Crystal  Symmetry  System  Functional  Remark  Relative energy vs. the P-3m1 ordering with 33% heteroatomic pairs [meV/atom]
trigonal AlIn₂P₃  P-3m1, trigonal  P3m1 ordered phase, 33% dissimilar pairs  PET-OMAD-S (machine-learned potential)  -  -1.327
trigonal Sr₂BaO₃  P-3m1, trigonal  P-3m1 ordered phase, 17% dissimilar pairs  GGA-PBE  doubtful: it includes the strain energy of another functional's geometry  -0.367
Pb2GeSe3  P3m1  P3m1 order with 17% unlike pairs  HSEsol  doubtful: it includes the strain energy of another functional's geometry  2.645
trigonal NbTaTiC₃  P-3m1, trigonal  P-3m1 ordered phase, 0% dissimilar pairs  TPSS  doubtful: it includes the strain energy of another functional's geometry  9.080
trigonal AlInScN₃  P3m1, trigonal  P3m1 ordered phase, 17% dissimilar pairs  GGA-PBEsol  -  -9.787
trigonal Ca₂BaF₆  P-3m1, trigonal  P3m1 ordered phase, 17% dissimilar pairs  GGA-PBE  doubtful: it includes the strain energy of another functional's geometry  -4.047
trigonal TaHfVC₃  P3m1, trigonal  -  r²SCAN  doubtful: it includes the strain energy of another functional's geometry  -1.651
trigonal Ti₂ZrN₃  P-3m1, trigonal  P3m1 ordered phase, 17% dissimilar pairs  optB86b-vdW  doubtful: it includes the strain energy of another functional's geometry  1.290
trigonal Ga₃Te₂S  P-3m1, trigonal  P-3m1 ordered phase, 17% dissimilar pairs  WC  doubtful: it includes the strain energy of another functional's geometry  -7.173
trigonal SnIn₆Au₂  P-3m1, trigonal  P3m1 ordered phase, 33% dissimilar pairs  LAK  doubtful: it includes the strain energy of another functional's geometry  1.237
trigonal Hf₃S₄Se₂  P3m1, trigonal  -  r2SCAN+rVV10  doubtful: it includes the strain energy of another functional's geometry  -0.017